Compound	Space group	Theory	Occupation n_5d per Tm atom	Centroid of the occupied Tm 5d PDOS (E_F = 0) [eV]	Occupation n_3p per Si atom	Centroid of the occupied Si 3p PDOS (E_F = 0) [eV]	Occupation n_5s per Sb atom	Centroid of the occupied Sb 5s PDOS (E_F = 0) [eV]
Tm5Si2Sb2	Cmce	DFT (r2SCAN)	2.1	-2.73	3.1	-2.63	1.5	-9.94